compound  space group  system  theory  workfunction [eV]
Sr-Mg compound Sr<sub>5</sub>Mg  -  (10-10)-oriented film, ~12 Å slab cut parallel to {11-20} of the hexagonal parent structure, with Ca occupying the outermost Sr sites  r²SCAN  2.62
Nb5Cr4Fe  P4/mmm  (101) surface, 6.0 Å film  r²SCAN  3.88